a-InGaZnO (In:Ga:Zn = 1:1:2), Zn atom (bonded to 4 O at 1.95 to 2.00 Å), non-defective cell, melt-quench realization 6
functional: r2SCAN with semicore states
remark: such values missed their lab check; a learned potential made the glass
quadrupole coupling C_Q of ⁶⁷Zn: -6.8 MHz

amorphous In-Ga-Zn oxide (In:Ga:Zn = 3:1:2), H atom (of a hydroxyl; nearest O at 0.979 and 2.93 Å; its O has In at 2.14 Å (which has 6 O), In at 2.19 Å (6 O)) at interstitial H (charge -1; as a hydroxyl; nearest metals Zn at 2.2 Å, In at 2.4 Å, In at 2.6 Å, In at 2.7 Å and Ga at 3.0 Å)
functional: r2SCAN meta-GGA
remark: such values missed their lab check, which had only other elements; a learned potential made the glass; metals trap two of the electrons, and in HSE06 such forms are almost never as stable as charge +1
quadrupole coupling C_Q of ²H: 0.257 MHz
field-gradient asymmetry η: 0.08

aqueous conversion of [Ta(C2H3O2)2(OH)3] (distorted pentagonal bipyramidal, singlet, ligand bound by 4 carboxyl O) to [Ta(C2H3O2)(C2H4O2)(OH)4] (octahedral, singlet, ligand bound by 2 carboxyl O, protonated at carboxyl O), balanced by liquid water; ligand, in any protonation state: acetate
functional: PBE0-D3(BJ)/SMD//B3LYP-D4 with no outer waters
remark: not checked against measurements
standard Gibbs energy change at 25 °C: 8.6 kJ/mol

a Si dangling bond (backed by three O) near the interface of SiO2 on Si(111), 4.8 Å into the amorphous SiO2 from interface 2
functional: HISS
remark: one site in one model; the same calculation in HSE06 missed its lab check
effective correlation energy U (charge 0): 2.20 eV